Calculated properties

Pd7GaP2Te2 [I4/mmm] / DFT (r2SCAN) / spectral reflectance R(λ) at 450 nm 65 % / spectral reflectance R(λ) at 550 nm 70 % / spectral reflectance R(λ) at 633 nm 69 % / spectral reflectance R(λ) at 650 nm 69 %
Ca₂Ir₂Si [C2/c, #15] / DFT (r2SCAN) / spectral reflectance R(λ) at 450 nm 42 % / spectral reflectance R(λ) at 550 nm 42 % / spectral reflectance R(λ) at 633 nm 41 % / spectral reflectance R(λ) at 650 nm 42 %
Nb4CoAs [P4/mcc] / DFT (r2SCAN) / spectral reflectance R(λ) at 450 nm 56 % / spectral reflectance R(λ) at 550 nm 58 % / spectral reflectance R(λ) at 633 nm 59 % / spectral reflectance R(λ) at 650 nm 60 %
Sr₂Ca₅Sn₃N₂ [Cmmm, #65] / DFT (r2SCAN) / spectral reflectance R(λ) at 450 nm 42 % / spectral reflectance R(λ) at 550 nm 38 % / spectral reflectance R(λ) at 633 nm 41 % / spectral reflectance R(λ) at 650 nm 41 %
Ta₃Si [Pnma, #62] / DFT (r2SCAN) / spectral reflectance R(λ) at 450 nm 52 % / spectral reflectance R(λ) at 550 nm 54 % / spectral reflectance R(λ) at 633 nm 54 % / spectral reflectance R(λ) at 650 nm 54 %
Hf₆Si₂P [P6̄2m, #189] / DFT (r2SCAN) / spectral reflectance R(λ) at 450 nm 48 % / spectral reflectance R(λ) at 550 nm 61 % / spectral reflectance R(λ) at 633 nm 60 % / spectral reflectance R(λ) at 650 nm 60 %
ZrCoP [P6₃/mmc, #194] / DFT (r2SCAN) / spectral reflectance R(λ) at 450 nm 39 % / spectral reflectance R(λ) at 550 nm 43 % / spectral reflectance R(λ) at 633 nm 45 % / spectral reflectance R(λ) at 650 nm 46 %
ZrSb [P213] / DFT (r2SCAN) / spectral reflectance R(λ) at 450 nm 43 % / spectral reflectance R(λ) at 550 nm 46 % / spectral reflectance R(λ) at 633 nm 47 % / spectral reflectance R(λ) at 650 nm 47 %
CuAg₈Zn₂ [C2/m, #12] / DFT (r2SCAN) / spectral reflectance R(λ) at 450 nm 67 % / spectral reflectance R(λ) at 550 nm 89 % / spectral reflectance R(λ) at 633 nm 94 % / spectral reflectance R(λ) at 650 nm 94 %
CaNi₅Ga₂ [Immm, #71] / DFT (r2SCAN) / spectral reflectance R(λ) at 450 nm 56 % / spectral reflectance R(λ) at 550 nm 62 % / spectral reflectance R(λ) at 633 nm 65 % / spectral reflectance R(λ) at 650 nm 65 %
Sr₂IrAu₃Sn₄ [P4̄m2, #115] / DFT (r2SCAN) / spectral reflectance R(λ) at 450 nm 42 % / spectral reflectance R(λ) at 550 nm 52 % / spectral reflectance R(λ) at 633 nm 60 % / spectral reflectance R(λ) at 650 nm 61 %
Ba₂Pd₃AgGe₄ [P4̄m2, #115] / DFT (r2SCAN) / spectral reflectance R(λ) at 450 nm 40 % / spectral reflectance R(λ) at 550 nm 63 % / spectral reflectance R(λ) at 633 nm 66 % / spectral reflectance R(λ) at 650 nm 66 %